Q: What does r2SCAN+rVV10 give for C8H8ClNO2 [P21]?
A: The average Bader volume of C is 9.1 Å^3, the average Bader volume of H is 5.5 Å^3, the average Bader volume of O is 15.2 Å^3, the average Bader volume of N is 16.4 Å^3 and the average Bader volume of Cl is 29.7 Å^3.

Q: What does r2SCAN+rVV10 give for In2Sn3F8 [C2/c]?
A: The average Bader volume of In is 31.5 Å^3, the average Bader volume of Sn is 25.7 Å^3 and the average Bader volume of F is 15.3 Å^3.